Computed values

1. stannite-type Cu2CdSnSe4, Sc on the Sn site (Sc(Sn)), site fraction 1/4: LDA (remark: doubtful: it includes the strain energy of another functional's geometry) substitutional energy -2.3 eV